{"compound": "Sn2ZrS6", "system": "atomically thin sheet, biaxially strained in plane by +0.5%", "method": "PBE", "conduction band minimum below the vacuum level [eV]": 5.76}
{"compound": "WMoS4", "system": "sheet", "method": "PBE", "conduction band minimum below the vacuum level [eV]": 5.70}
{"compound": "Ga3Se2S", "system": "atomically thin sheet, biaxially strained in plane by +1.5%", "method": "PBE", "conduction band minimum below the vacuum level [eV]": 4.25}
{"compound": "MoS2", "system": "atomically thin sheet, uniaxial ΔL/L0 = -1.6% along the in-plane direction orthogonal to a shortest lattice vector", "method": "HSE06", "conduction band minimum below the vacuum level [eV]": 4.08}
{"compound": "Ga2Te2ClI", "system": "sheet, +3% biaxial strain in its plane", "method": "HSE03", "remark": "doubtful", "conduction band minimum below the vacuum level [eV]": 4.41}
{"compound": "AlPN2", "system": "sheet, -0.8% biaxial strain in its plane", "method": "PBE+D4", "conduction band minimum below the vacuum level [eV]": 4.18}
{"compound": "In2Sb2S3Te2Se", "system": "atomically thin sheet, lattice parameters set to Bi2Sb2S3Te2Se values", "method": "PBE", "remark": "doubtful", "conduction band minimum below the vacuum level [eV]": 4.22}
{"compound": "Sn2SSe3", "system": "atomically thin sheet", "method": "PBEsol", "conduction band minimum below the vacuum level [eV]": 5.35}
{"compound": "Sb2OTe2", "system": "atomically thin sheet, biaxially strained in plane by +1.5%", "method": "HSE06@PBE", "conduction band minimum below the vacuum level [eV]": 3.47}
{"compound": "PtSn2SSe5", "system": "atomically thin sheet, biaxially strained in plane by +3%", "method": "r2SCAN", "remark": "doubtful", "conduction band minimum below the vacuum level [eV]": 4.83}
{"compound": "PbO", "system": "sheet, +1.5% biaxial strain in its plane", "method": "HSE06@PBE", "conduction band minimum below the vacuum level [eV]": 1.88}
{"compound": "Ge2Sb2S5", "system": "atomically thin sheet", "method": "HSE06", "conduction band minimum below the vacuum level [eV]": 4.80}